* HfTiN2 (R-3m), dilute Fe solute: r2SCAN solution energy of Fe 0.98 eV, solution energy of Fe referenced to its chemical potential at saturation 0.98 eV, ΔV per Fe atom -3.4 Å³
* Ba4In2Te2Se5 (P4/mbm, #127), neutral Se vacancy defect (Vac_Se): r²SCAN+rVV10 net magnetic moment of the vacancy supercell relative to the pristine supercell 0.00 μ_B